First-principles data

DFT-HSE06 run on La4RuAg2 [C2/m], at 6 GPa finished: volume = 24.8 Å³ per atom
HISS run on Hf2Cu2SnSiAs2 [P-4m2] finished: density of states within about 0.2 eV of the Fermi level = 0.101 states/eV per atom
DFT-r2SCAN run on Lu2Sc6SbAs7 [Imm2] finished: longest distance from Sb to its first shell of neighbours = 2.908 Å
DFT-HSE06 run on Ca2TeF2 [P-3m1] finished: lattice constant a = 4.176 Å, lattice constant c = 6.979 Å, density = 3.873 g/cm³, mean distance to the nearest neighbour = 2.441 Å, shortest distance from F to its first shell of neighbours = 2.273 Å, longest distance from F to its first shell of neighbours = 2.533 Å
DFT-HSE06 run on Pb4Cd2O4BrCl3 [P1], ε_biax = -0.75% in the (010) plane finished: computed band gap = 3.29 eV
r²SCAN+rVV10 run on Ta2Pt2GeSi [Pmc21] finished: formation energy = -0.62 eV per atom
DFT-PBEsol run on MgRuIn [Amm2], ε_biax = -2.4% in the (001) plane finished: computed band gap = 0.00 eV
DFT (LDA) run on SiC [P3m1] finished: computed band gap = 1.69 eV [experiment: SiC (4H, P63mc): band gap = 3.26 eV (indirect)]